Relaxed structures from a DFT study of P substituting for Ir at the metastable form of the coincidence interface of IrAl(110) with O-terminated α-quartz SiO2(0001)

They can include metastable forms and reference structures, such as a clean host or a free molecule. Learned potentials proposed many of the starting structures, and made any amorphous part.

A slab (Al63Ir63O72Si30), relaxed in r2SCAN with the first 38 atoms held:
228
Lattice="0 8.4671 0 -14.9678 0 0 0 0 36.99" pbc="T T F"
Si -12.256 1.557 15.006
Si -9.775 5.786 15.06
Si -14.774 5.717 15.226
Si -7.332 1.705 15.258
Si -2.222 1.683 15.301
Si -4.748 5.97 15.283
O -13.635 0.93 15.491
O -1.036 4.882 15.821
O -11.019 5.281 15.92
O -5.954 1.797 16.132
O -8.52 5.962 16.1
O -3.39 6.124 16.163
O -8.517 1.455 16.341
O -11.308 1.643 16.339
O -3.344 1.231 16.429
O -0.981 1.627 16.401
O -5.862 5.511 16.428
O -13.757 5.891 16.5
Al -14.227 0.885 17.113
Al -2.142 5.131 17.144
Al -4.931 0.855 17.307
Al -7.631 5.021 17.32
Al -10.831 0.613 17.726
Al -10.921 5.033 17.654
Al -1.972 0.691 17.846
Al -7.91 0.736 17.88
Al -13.835 4.81 17.919
Ir -12.252 2.88 18.032
Al -4.904 4.964 17.968
Ir -9.26 7.102 18.038
Ir -6.34 2.924 18.108
Ir -0.523 2.973 18.095
Ir -9.247 3.054 18.079
Ir -3.344 3.057 18.126
Ir -12.515 7.248 18.087
Ir -3.443 7.165 18.106
Ir -0.326 7.245 18.101
Ir -6.288 7.28 18.102
O -8.826 2.95 6.512
O -11.396 7.229 6.54
O -6.112 7.23 6.508
O -13.983 2.895 6.644
O -3.607 3.049 6.629
O -1.389 7.302 6.621
O -7.116 6.481 7.529
O -4.646 2.227 7.552
O -12.217 6.389 7.648
O -2.302 6.43 7.626
O -9.702 2.216 7.653
O -14.853 2.111 7.754
Si -8.73 3.463 8.043
Si -11.307 7.661 8.096
Si -6.17 7.696 8.054
Si -13.904 3.36 8.192
Si -3.755 3.426 8.194
Si -1.39 7.649 8.2
O -6.81 0.614 8.504
O -9.348 4.848 8.516
O -12.015 0.506 8.653
O -14.563 4.718 8.699
O -4.457 4.768 8.688
O -2.092 0.486 8.786
O -7.457 3.129 8.979
O -9.996 7.358 8.991
O -12.627 3.03 9.12
O -5.003 7.326 9.105
O -0.151 7.267 9.159
O -2.622 3.03 9.273
Si -6.964 1.738 9.643
Si -9.469 5.979 9.656
Si -12.074 1.657 9.778
Si -14.566 5.891 9.804
Si -4.511 5.944 9.784
Si -2.114 1.632 9.913
O -10.607 1.93 10.394
O -5.558 2.007 10.406
O -13.081 6.163 10.37
O -8.037 6.238 10.369
O -3.055 6.187 10.445
O -0.652 1.863 10.551
O -8.055 1.229 10.715
O -10.541 5.471 10.754
O -13.096 1.18 10.945
O -0.59 5.447 11.016
O -5.551 5.532 10.954
O -3.148 1.183 11.084
Si -9.487 1.392 11.432
Si -11.979 5.676 11.453
Si -7.046 5.704 11.534
Si -4.633 1.498 11.634
Si -2.058 5.716 11.63
Si -14.518 1.443 11.662
O -9.903 8.416 12.017
O -12.437 4.269 12.088
O -7.541 4.274 12.091
O -5.276 0.182 12.308
O -2.625 4.378 12.339
O -0.022 0.104 12.432
O -9.355 2.454 12.64
O -11.879 6.799 12.607
O -14.397 2.647 12.73
O -2.002 6.877 12.749
O -4.551 2.64 12.777
O -7.027 6.759 12.766
Si -10.858 7.891 13.216
Si -13.341 3.729 13.312
Si -8.477 3.651 13.255
Si -6.183 7.949 13.446
Si -3.589 3.735 13.458
Si -1.03 7.918 13.507
O -11.648 0.683 13.802
O -9.444 4.783 13.837
O -14.138 4.959 13.962
O -7.189 0.519 14.159
O -1.986 0.582 14.169
O -4.54 4.838 14.159
O -12.411 3.056 14.43
O -9.992 7.246 14.4
O -7.553 3.095 14.465
O -2.668 3.043 14.601
O -5.19 7.351 14.59
O -0.243 7.178 14.693
Ir -9.377 0.669 20.046
Al -13.834 2.768 19.978
Al -10.84 2.795 20.023
Al -10.865 7.02 19.959
Al -1.866 7.024 20.028
Ir -12.338 0.676 20.084
Ir -6.381 0.695 20.102
Ir -3.382 0.685 20.08
Ir -0.394 0.717 20.095
Al -7.862 2.807 20.061
Al -4.867 2.785 20.08
Al -1.893 2.817 20.116
Ir -12.359 4.906 20.054
Ir -9.381 4.921 20.075
Ir -6.383 4.92 20.088
Ir -3.366 4.941 20.129
Ir -0.371 4.911 20.083
Al -13.869 7.044 20.1
Al -7.863 7.014 20.052
Al -4.877 7.047 20.104
Al -13.84 0.694 22.142
Al -10.877 0.683 22.137
Al -7.877 0.684 22.134
Al -1.884 0.694 22.139
Al -13.857 4.913 22.135
Al -10.853 4.918 22.129
Al -7.894 4.922 22.14
Al -4.883 4.923 22.143
Al -4.881 0.691 22.153
Ir -12.359 2.805 22.18
Ir -9.371 2.784 22.174
Ir -6.38 2.803 22.197
Ir -3.386 2.803 22.203
Ir -0.369 2.796 22.206
Al -1.864 4.923 22.165
Ir -12.351 7.016 22.184
Ir -9.382 7.04 22.174
Ir -6.385 7.028 22.188
Ir -3.373 7.037 22.2
Ir -0.385 7.043 22.192
Ir -12.354 0.684 24.283
Ir -9.369 0.679 24.271
Ir -6.386 0.677 24.259
Ir -3.388 0.684 24.265
Ir -0.374 0.678 24.281
Al -13.858 2.798 24.329
Al -10.863 2.795 24.29
Al -7.872 2.793 24.292
Al -4.879 2.797 24.308
Al -1.873 2.798 24.296
Ir -12.348 4.903 24.278
Ir -9.369 4.907 24.266
Ir -6.386 4.912 24.272
Ir -3.388 4.908 24.27
Ir -0.376 4.917 24.285
Al -13.834 7.033 24.288
Al -10.867 7.033 24.302
Al -7.889 7.034 24.277
Al -4.887 7.033 24.277
Al -1.891 7.035 24.286
Ir -3.41 7.048 26.331
Ir -6.396 7.062 26.346
Al -10.832 0.682 26.427
Al -7.874 0.689 26.442
Al -4.918 0.685 26.4
Al -1.882 0.683 26.355
Ir -12.334 2.798 26.387
Ir -9.356 2.797 26.356
Ir -6.377 2.774 26.366
Ir -3.375 2.79 26.386
Ir -0.414 2.808 26.419
Al -13.799 4.918 26.422
Al -10.834 4.921 26.435
Al -7.865 4.912 26.406
Al -4.91 4.92 26.393
Al -1.913 4.923 26.377
Ir -12.351 7.041 26.397
Ir -9.36 7.035 26.363
Ir -0.377 7.033 26.352
Al -13.826 0.687 26.456
Ir -3.393 0.599 28.406
Ir -9.333 0.717 28.448
Ir -9.3 4.897 28.423
Ir -6.399 4.925 28.401
Ir -0.383 4.9 28.421
Ir -3.384 5.058 28.42
Ir -6.318 0.71 28.546
Ir -0.449 0.721 28.478
Ir -12.284 0.77 28.499
Ir -12.304 4.853 28.494
Al -1.838 7.046 28.507
Al -13.843 2.802 28.563
Al -4.807 2.899 28.565
Al -10.745 7.018 28.635
Al -4.95 6.99 28.555
Al -10.789 2.828 28.701
Al -7.835 2.801 28.695
Ir -13.911 7.056 28.654
Al -7.834 7.053 28.656
Ir -2.011 2.829 28.856
Al -1.915 4.647 30.386
Al -13.873 0.344 30.458
Al -4.793 0.667 30.481
Al -2.044 1.077 30.499
Al -13.847 5.307 30.456
Ir -12.24 7.075 30.556
